Computed values

HSE06 hybrid DFT gives substitutional N on an O site near the amorphous HfO2/amorphous InGa3Zn2O8 interface (1.1 Å into the amorphous HfO2 from interface 1, at a site bonded to 3 Hf) (remark: one site in one model; this method missed its lab check) an A_iso(14N) of the atom with the highest spin population, q = +4 of 33.8 MHz.